At the HSE06+D3(BJ) level, C10H10Cl2HgN6O2 (space group P-1) (under 4.5 GPa) shows a calculated minimum direct energy gap of 3.125 eV and an orientationally averaged effective hole mass (harmonic average) of 1.351 mₑ.